Simulation summary

trigonal TlHfTe<sub>2</sub> (space group P3m1, #156) by DFT-r2SCAN => net magnetization 0.00 μB per atom